PBEsol on HSE06 geometries run on monoclinic zirconium oxide (P2_1/c, monoclinic), substitutional Cl on the O site paired with substitutional Nb on the Zr site, charge -1, spin 1/2, on the O site with 3 Zr at a mean 2.09 Å, about C1 symmetry, nucleus: Cl with 1 Nb at 2.39 Å, 2 Zr at 2.45 to 2.61 Å and 3 O at 2.64 to 2.72 Å, part of the defect, 2.39 Å from the atom with the most spin finished: ³⁵Cl NQCC = 12.1 MHz, site spin magnetisation (Voronoi-cell integration) = 0.028 electrons
HSE run on α-aluminium oxide, substitutional Ca on the Al site paired with substitutional Cl on the O site, charge +2, spin 1, about C1 symmetry, nucleus: Cl with 3 Al at 2.14 to 2.25 Å and 1 Ca at 2.50 Å, part of the defect, 6.03 Å from the atom with the most spin finished: ³⁵Cl NQCC = -13.4 MHz, EFG asymmetry parameter η = 0.86, site spin magnetisation (Voronoi-cell integration) = 0.008 electrons, p-orbital spin population in the atom's PAW sphere = 0.007 electrons